First-principles data

Compound; Symmetry; System; Theory; Remark; Result
aqueous equilibrium [Ru(H2O)6]³⁺ + C2H4O7P2⁴⁻ ⇌ [Ru(C2H5O7P2)(OH)(H2O)3]⁻ + 2 H2O; -; ligand, in any protonation state: 1-hydroxyethane-1,1-diphosphonate; PBE0-D3(BJ)/SMD//B3LYP-D4 with 12 explicit outer waters; "the same calculation in ωB97M-V/SMD missed its lab check; the method's mean absolute error on like measurements is 2.2 log units"; log10 of the complex formation constant at 25 °C 24.3
Si(111), with one F on each top Si atom; -; etch step (*Si)3Si• + HCl(g) → (*Si)3SiCl + H(g) (the dangling bond taking Cl from HCl), 1.15 nm² cell; HSE06-D3(BJ)//r2SCAN+rVV10 with a ωB97M-V cluster correction; "r2SCAN+rVV10 missed its lab check on barriers; semilocal DFT tends to lower or remove radicals' barriers"; "activation barrier relative to the adsorbed state 1.08 eV; apparent activation barrier relative to the separated reactants 0.83 eV; barrier for the reverse step, starting from the adsorbed products 0.49 eV"
AlHMe2 adsorbed on Ir(111), with a quarter layer of O in fcc hollows (2×2); -; coverage 0.98 per nm², reacted: split into AlCH3 (on Ir and O), H (on Ir) and CH3 (on O), 1 Al-H and 1 Al-C bonds opened; r2SCAN+rVV10; "not checked against measurements; counts from the monomer, though the vapour can be largely dimers"; reaction energy for chemisorption from the gas, with reaction at the surface (negative = exothermic) -4.54 eV
180° (100) wall between ferroelectric domains of Pca21 orthorhombic HfO2; -; with the tetragonal pattern reversed and the polar layers in register, at +2% biaxial strain across the polar axis; r2SCAN+rVV10; -; "avg. Hf bond length, mid-domain 2.163 Å; lav(Hf), domain wall 2.168 Å; mean Hf bond length at the transition state for domain-wall motion 2.162 Å"
wurtzite Al0.75Sc0.25N with Ge on 6.25% of the cation sites and compensating vacancies on 2.08% of the cation sites; -; stress-free, one quasi-random Al32Sc12Ge3N48 cell; r2SCAN+rVV10; -; "average effective coordination number of N 3.7; average bond length of N 1.925 Å"
densified amorphous SiO2; -; one Ar atom, at one cell's bottleneck, in a ring of 10 Si and 10 O atoms, centred 1.99 Å from the nearest atom of the undisturbed glass, closest contact Ar to O 2.53 Å; transition-state theory on r2SCAN+rVV10; "not checked against measurements; the glass is a bond-switching model; uncertain by an order of magnitude or more; a real film may be far more permeable"; "log10 permeability coefficient (mol m⁻¹ s⁻¹ Pa⁻¹) for that cell at 25 °C, dilute gas -53.9; log10 permeability coefficient (mol m⁻¹ s⁻¹ Pa⁻¹) for that cell at 200 °C, dilute gas -39.3; log10 permeability coefficient (mol m⁻¹ s⁻¹ Pa⁻¹) for that cell at 400 °C, dilute gas -31.8; log10 permeability coefficient (mol m⁻¹ s⁻¹ Pa⁻¹) for that cell at 900 °C, dilute gas -24.3"
atomic H adsorbed on Al-terminated θ-CuAl2(001) precovered with 8.2 CH3 per nm²; -; 1.46 nm² cell; rev-vdW-DF2; this method missed its lab check on clean surfaces; "formation energy relative to H2(g) -0.17 eV; ΔΔE_ads vs. clean surface (positive = weaker binding) -0.08 eV"
amorphous-phase InGaZnO4; -; no defects, quench #7; r2SCAN ΔSCF; "such values missed their lab check; a learned potential made the glass"; "shift in mean XPS binding energy difference (O 1s − In 3d), referenced to crystalline In2O3 0.18 eV; average O 1s − Ga 2p core-level binding energy difference minus that of crystalline β-Ga2O3 -0.17 eV; shift in mean XPS binding energy difference (O 1s − Zn 2p), referenced to crystalline ZnO -0.26 eV"
single gas-phase pair of neutral K and Co atoms; -; pair energy minus the sum of the isolated-atom energies, lowest state found; scalar-relativistic Hartree-Fock; not checked against measurements; "interaction potential at an internuclear distance of 1.8 Å 5.898 eV; interaction potential at an internuclear distance of 2 Å 4.156 eV; interaction potential at an internuclear distance of 2.2 Å 3.156 eV; interaction potential at an internuclear distance of 2.4 Å 2.120 eV"
Si–N bond cleavage by aqueous OH⁻ in the silicon nitride cluster model Si(NHSiH3)2(NH2)-NHSiH3; -; extra explicit waters: 3, etchant: 1 M, mechanism: associative; ωB97M-V/C-PCM//B3LYP-D4; "this method missed its lab check; the change with temperature is unreliable; ωB97M-V's Si-N barriers are far below those from measured etch rates"; common logarithm of the transition-state theory (TST) rate per bond per second in 1 molar etchant at 80 °C 2.4
PdAsS; P213, cubic; r2SCAN-relaxed structure; HSE06; -; mean Fermi velocity vF 4.23 ×10⁵ m/s
Si2CN4; Aea2, orthorhombic; substitutional S impurity at the N site, at the 8b Wyckoff position with 1 C nearest neighbours, average distance 1.21 Å; HSE06; -; "S–C nearest-neighbour bond length for charge +1 1.61 Å; S dopant offset from the lattice site at q = +1 0.86 Å; S–C nearest-neighbour bond length for charge 0 1.73 Å; S dopant offset from the lattice site at q = 0 0.73 Å; S–Si nearest-neighbour bond length for charge -1 2.00 Å; S dopant offset from the lattice site at q = -1 0.82 Å"